cubic zirconium oxysulfide, point defect N<sub>O</sub> by r2SCAN with HSE06 band edges → number of unpaired electrons in the 0 charge state 1, number of unpaired electrons in the -1 charge state 0.00
Cd<sub>3</sub>BeS<sub>4</sub> (I-42m), point defect Cd<sub>S</sub> by r2SCAN with HSE06 band edges → number of unpaired electrons in the +2 charge state 0.00, number of unpaired electrons in the +1 charge state 1, number of unpaired electrons in the 0 charge state 0.00